{"formula": "4H-SiC", "sg": "P63mc", "case": "interstitial tungsten, 4H polytype, charge +3, spin 1/2, about Cs symmetry, nucleus: Si with 4 C at 1.77 to 2.04 Å and 1 W at 2.33 Å, 2.33 Å from the atom with the most spin, mean of 2 alike", "xc": "HSE06", "net spin on the atom (in its Voronoi cell) [electrons]": 0.032, "net s spin on the atom (in its PAW sphere) [electrons]": -0.002, "net d spin on the atom (in its PAW sphere) [electrons]": 0.016}
{"formula": "one Ti atom on substrate-free graphene with a hexagonal six-atom vacancy whose 6 undercoordinated edge atoms are exchanged for O", "xc": "HSE06+rVV10 on r2SCAN+rVV10 geometries", "remark": "the same calculation in r2SCAN+rVV10 missed its lab check; a lower state that displaces an atom of the sheet isn't counted", "binding energy (at its deepest site, against the free atom, positive if bound) [eV]": 1.56, "energy relative to an adatom on the pristine sheet (at its deepest site) [eV]": -0.21}
{"formula": "gas-phase reaction Zn(OMe)2 → Zn(OMe) + OMe", "xc": "a collision-limit estimate on r2SCAN-D4//PBE0-D3(BJ)", "remark": "not checked against measurements", "log10 of an upper bound on the high-pressure rate constant in s⁻¹ (200 °C)": -16.7, "log10 of an upper bound on the high-pressure rate constant in s⁻¹ (300 °C)": -10.5, "log10 of an upper bound on the high-pressure rate constant in s⁻¹ (400 °C)": -6.2}
{"formula": "alpha-Al2O3", "case": "bromine dopant on an oxygen site, spin magnetic moments of 0 and 1 μB in charge states +1 and 0, respectively", "xc": "HSE06", "remark": "one charge is never the lowest (negative U); one vibration describes it poorly; such values missed their lab check", "Huang Rhys factor (charge +1, from the geometry of charge 0)": 73, "effective phonon energy (charge +1, along the +1/0 configuration coordinate) [meV]": 39, "effective phonon energy (charge 0, along the +1/0 configuration coordinate) [meV]": 34, "emission width at 0 K (hole capture at charge 0) [eV]": 0.67}
{"formula": "Ti2CN", "sg": "I41/amd", "case": "neutral carbon vacancy, reconstructed geometry, one N leaves its site to form an antisite N_C, μ_C = μ(pure C)", "xc": "PBEsol on rescaled r2SCAN geometries", "remark": "not checked against measurements", "formation energy [eV]": 0.86}
{"formula": "F/Ir(100) (fcc) with one F adatom per cell", "case": "surface unit cell of area 118 Å²", "xc": "r2SCAN", "mean Ir-F bond length between added atoms and the substrate [Å]": 2.11}
{"formula": "vacancy-compensated Ca-doped Pca2₁ Hf0.5Zr0.5O2, Ca on 3.12% of cation sites and vacancies on 1.56% of O sites", "case": "(001) thin film, in-plane biaxial strain +3%, one Zr16Hf15CaO63 quasirandom supercell, homogeneous ferroelectric switching along the Pbcm path in which O²⁻ penetrates the cation planes", "xc": "r2SCAN+rVV10", "remark": "not checked against measurements", "switching barrier [meV per formula unit]": 157.4, "energy of the reversed state relative to the start, with the dopants left in place [meV per formula unit]": 0.9, "spontaneous polarization (half the charge switched along c) [μC/cm²]": 71.4}
{"formula": "otherwise H-terminated Ge(110)", "case": "reaction Ge2H6(g) → GeH3* + GeH3* (dissociative adsorption) at two bonded surface atoms (bare Ge and bare Ge), 1.36 nm² slab cell", "xc": "r2SCAN+rVV10", "remark": "other bonds change too; the product isn't quite the equation's", "zero-point correction to the reaction energy (from the separated reactants to the product) [eV]": -0.03}